Computed values

At the PET-OMat-S (machine-learned potential) level, tetragonal ordered In0.8Ga0.2Sb (I-4, no. 82) shows a volume of 35 Å³ per atom. According to CHGNet 0.3.0 (machine-learned potential), cubic TaFeSrBaO6 (F-43m, no. 216) (remark: not the ground state) has a volume of 13 Å³ per atom. According to MS-B86bl, orthorhombic ZnSiAsP (I2_12_12_1, no. 24) has a volume of 20 Å³ per atom. At the HSE06 level, trigonal Zr2O (P-3m1, no. 164) shows a volume of 16 Å³ per atom. According to PET-OMat-S (machine-learned potential), monoclinic TaInSe4 (P2/c, no. 13) (+1% uniaxial strain along [100]) has a volume of 26 Å³ per atom. At the HSE06 level, NaKSeO4 (I-4) shows a volume of 21 Å³ per atom. At the MACE-MPA-0 (machine-learned potential) level, TaRuNi4 (F-43m) shows a volume of 12 Å³ per atom. According to r2SCAN, orthorhombic Sc2RbCl7 (Cmmm, no. 65) (+3% biaxial strain in the (001) plane) has a volume of 28 Å³ per atom. At the HSE06 level, stannite Cu2HgGeTe4 (I-42m) shows a volume of 29 Å³ per atom. At the r2SCAN level, tetragonal CoCs2Cl5F (I4mm, no. 107) shows a volume of 29 Å³ per atom. At the r2SCAN level, cubic YLaMg4 (F-43m, no. 216) (-3% biaxial strain in the (110) plane) shows a volume of 26 Å³ per atom. According to vdW-DF3-opt2, HfNi2P2 (P-3m1) has a volume of 14 Å³ per atom. At the HISS level, tetragonal SnGa3Ba (I4mm, no. 107) shows a volume of 25 Å³ per atom. According to PBEsol, In2GaAlP3Sb (Cm) has a volume of 25 Å³ per atom. At the HSE12s level, orthorhombic InRh3Mg2 (Cmmm, no. 65) (-2.25% uniaxial strain along [100]) shows a volume of 15 Å³ per atom. According to PBEsol, triclinic HgCdMgSeTe2 (P1, no. 1) (remark: doubtful: it relaxed to a cell whose proportions differ from the given one's by over 8%) has a volume of 32 Å³ per atom.